transition-state theory on optB88-vdW//r2SCAN+rVV10 (no better than guessing on published processes) run on bare Ru(0001) versus amorphous Al2O3 with 7.2 OH per nm², initial uptake of tricarbonyl(trimethylenemethane)ruthenium after the inhibitor butanal (100 Pa; a full layer wherever it stays), precursor at 10 Pa (remark: r2SCAN+rVV10 missed its lab check on sticking probabilities; first steps on ideal surfaces, not a film's selectivity; one patch of a glass that a learned potential made; the limits are for a further step that takes 1 s or no time; the slab has a lower form; this approach missed its lab check on selectivity; uptake on Al2O3 is rough; uptake on Ru(0001) may be too high) finished: lower limit of log10 of the uptake-rate ratio Ru(0001)/Al₂O₃ at 150 °C = -2.8, lower limit of log10 of the uptake-rate ratio Ru(0001)/Al₂O₃ at 250 °C = -2.2, lower limit of log10 of the uptake-rate ratio Ru(0001)/Al₂O₃ at 350 °C = -1.7, upper bound on log10 of the uptake-rate ratio, Ru(0001) to Al₂O₃, at 150 °C = 0.6, upper bound on log10 of the uptake-rate ratio, Ru(0001) to Al₂O₃, at 250 °C = 0.6, upper bound on log10 of the uptake-rate ratio, Ru(0001) to Al₂O₃, at 350 °C = 1.5